First-principles data

Formula & Space group & Case & Method & Remark & Result \\
\hline
hexagonal Ni$_{12}$P$_7$Sc$_2$ & P-6 & - & HSE & - & D(E) averaged from about 0.4 eV below to about 0.4 eV above E$_F$ 0.363 states/eV per atom \\
monoclinic Al$_8$Cu$_4$Zr & C2/m & - & r2SCAN+D3(BJ) & - & D(E) averaged from about 0.4 eV below to about 0.4 eV above E$_F$ 0.306 states/eV per atom \\
MgHf4S8 & C2/m & neutral S vacancy (site 1 of 3), 26-atom cell & r2SCAN+SOC & - & D(E) averaged from about 0.4 eV below to about 0.4 eV above E$_F$ 0.377 states/eV per atom \\
2H-tantalum diselenide & P6$_3$/mmc & - & DFT-LDA & - & D(E) averaged from about 0.4 eV below to about 0.4 eV above E$_F$ 0.663 states/eV per atom \\
Zr4C2SbS & P-6m2 & Hf substituting for Zr (site 1 of 2), 1 in 16 & r2SCAN+rVV10+SOC & - & D(E) averaged from about 0.4 eV below to about 0.4 eV above E$_F$ 0.362 states/eV per atom \\
Ti4C2AsP & P-6m2 & neutral C-on-As antisite, 32-atom cell & HSE & - & D(E) averaged from about 0.4 eV below to about 0.4 eV above E$_F$ 0.416 states/eV per atom \\
triclinic Hf$_2$Se$_{10}$Sn$_2$Zr & P-1 & neutral tin monovacancy (VSn), calculated in a cell of 30 atoms & HSE06+D3(BJ) & - & D(E) averaged from about 0.4 eV below to about 0.4 eV above E$_F$ 0.327 states/eV per atom \\
bcc iron & Im-3m & substitutional tantalum (TaFe), 12.5% Ta-doped & GGA-PBEsol & - & D(E) averaged from about 0.4 eV below to about 0.4 eV above E$_F$ 0.744 states/eV per atom; DOS spin polarization near E$_F$ 10.28 %; M$_{tot}$ per cell 14.02 Bohr magnetons; maximum local spin moment 2.386 Bohr magnetons \\
trigonal Mo$_2$S$_3$Se$_5$Ta$_2$ & P3m1 & neutral selenium monovacancy (VSe) (site 1 of 5), calculated in a cell of 48 atoms & DFT-LDA & - & D(E) averaged from about 0.4 eV below to about 0.4 eV above E$_F$ 0.437 states/eV per atom \\
Ti12ZnSn3 & Im-3m & - & HSE & - & D(E) averaged from about 0.4 eV below to about 0.4 eV above E$_F$ 0.873 states/eV per atom \\
orthorhombic Ge$_2$Sn & Pmm2 & - & HSE & - & D(E) averaged from about 0.4 eV below to about 0.4 eV above E$_F$ 0.046 states/eV per atom \\
triclinic S$_8$V$_9$ & P1 & neutral vanadium monovacancy ($\mathrm{v_{V}}$) (site 5 of 9), calculated in a cell of 34 atoms & DFT-LDA & doubtful: the average over energy may be far from the value at the Fermi level itself, and can even change the other way & D(E) averaged from about 0.4 eV below to about 0.4 eV above E$_F$ 0.692 states/eV per atom \\
monoclinic CoMo$_6$Ti & C2/m & - & r2SCAN+rVV10 & - & D(E) averaged from about 0.4 eV below to about 0.4 eV above E$_F$ 0.730 states/eV per atom; DOS spin polarization near E$_F$ 8.99 %; maximum local spin moment 1.891 Bohr magnetons \\
tetragonal Nb$_2$TaZr & P4/mmm & neutral zirconium antisite on the tantalum site (ZrTa), calculated in a cell of 32 atoms & rev-vdW-DF2 & - & D(E) averaged from about 0.4 eV below to about 0.4 eV above E$_F$ 1.463 states/eV per atom \\
antiperovskite CNi$_3$Zn & - & germanium incorporated on the carbon sublattice (GeC), substitution level 1/8 & r2SCAN+rVV10 & - & D(E) averaged from about 0.4 eV below to about 0.4 eV above E$_F$ 0.483 states/eV per atom \\
orthorhombic NbSn$_2$ & Fddd & - & SG4 & - & D(E) averaged from about 0.4 eV below to about 0.4 eV above E$_F$ 0.522 states/eV per atom \\
tetragonal AlGa$_4$Ir & I4/mcm & - & SCAN & - & D(E) averaged from about 0.4 eV below to about 0.4 eV above E$_F$ 0.342 states/eV per atom \\
tetragonal CoMgPd$_6$ & P4/mmm & - & optB88-vdW & - & D(E) averaged from about 0.4 eV below to about 0.4 eV above E$_F$ 1.102 states/eV per atom; DOS spin polarization near E$_F$ -35.45 %; maximum local spin moment 1.947 Bohr magnetons \\
PtCu6 & P-1 & - & r2SCAN+rVV10 & - & D(E) averaged from about 0.4 eV below to about 0.4 eV above E$_F$ 0.326 states/eV per atom \\
tetragonal HfNi$_2$Rh & P4/mmm & - & GGA-PBEsol & - & D(E) averaged from about 0.4 eV below to about 0.4 eV above E$_F$ 0.860 states/eV per atom; DOS spin polarization near E$_F$ -5.62 %; maximum local spin moment 0.074 Bohr magnetons \\
hexagonal TaZn$_2$ & P6$_3$/mmc & mercury incorporated on the zinc sublattice (HgZn) (6-fold site), substitution level 1/24 & r²SCAN & - & D(E) averaged from about 0.4 eV below to about 0.4 eV above E$_F$ 0.547 states/eV per atom \\
orthorhombic FePtRuV & Pmmm & neutral vanadium monovacancy ($\mathrm{v_{V}}$), calculated in a cell of 32 atoms & GGA-PBEsol & doubtful & D(E) averaged from about 0.4 eV below to about 0.4 eV above E$_F$ 1.009 states/eV per atom; DOS spin polarization near E$_F$ -17.35 %; M$_{tot}$ per cell 13.56 Bohr magnetons; maximum local spin moment 2.110 Bohr magnetons \\
tetragonal Ag$_5$AsZn & P4/mmm & - & HSE12s & - & D(E) averaged from about 0.4 eV below to about 0.4 eV above E$_F$ 0.236 states/eV per atom \\
cubic Ir$_7$Pt & Fm-3m & - & HSEsol & - & D(E) averaged from about 0.4 eV below to about 0.4 eV above E$_F$ 0.855 states/eV per atom \\
trigonal Ca$_2$Pd & P31m & - & HSE & - & D(E) averaged from about 0.4 eV below to about 0.4 eV above E$_F$ 0.428 states/eV per atom \\
cubic AgZr$_3$ & Pm-3n & palladium incorporated on the silver sublattice (PdAg), 25% Pd-doped & AM05+SOC & - & D(E) averaged from about 0.4 eV below to about 0.4 eV above E$_F$ 1.185 states/eV per atom \\
tetragonal AuIr$_2$Ti$_2$ & P4/mbm & neutral gold antisite on the iridium site (AuIr), calculated in a cell of 30 atoms & r²SCAN & - & D(E) averaged from about 0.4 eV below to about 0.4 eV above E$_F$ 0.561 states/eV per atom \\
orthorhombic La$_3$Sb$_4$Y & Cmmm & zirconium incorporated on the yttrium sublattice (ZrY), substitution level 1/4 & GGA-PBEsol & - & D(E) averaged from about 0.4 eV below to about 0.4 eV above E$_F$ 0.220 states/eV per atom \\
MnPd6In & P4/mmm & - & r2SCAN+rVV10 & - & D(E) averaged from about 0.4 eV below to about 0.4 eV above E$_F$ 0.731 states/eV per atom; DOS spin polarization near E$_F$ -7.64 %; maximum local spin moment 4.202 Bohr magnetons \\
orthorhombic AlHf$_3$N & Cmcm & molybdenum incorporated on the hafnium sublattice (MoHf) (14-fold site), substitution level 1/18 & r²SCAN & - & D(E) averaged from about 0.4 eV below to about 0.4 eV above E$_F$ 0.462 states/eV per atom \\
Fe2NiP & P1 & Mo substituting for Fe (next to 7 Fe, 3 Ni and 4 P), 1 in 16 & HSE & - & D(E) averaged from about 0.4 eV below to about 0.4 eV above E$_F$ 0.323 states/eV per atom; DOS spin polarization near E$_F$ -30.37 %; M$_{tot}$ per cell 41.13 Bohr magnetons; maximum local spin moment 3.130 Bohr magnetons \\
tetragonal Au$_4$Ba$_2$Ge$_3$Zn & P-4m2 & - & BEEF-vdW & - & D(E) averaged from about 0.4 eV below to about 0.4 eV above E$_F$ 0.451 states/eV per atom \\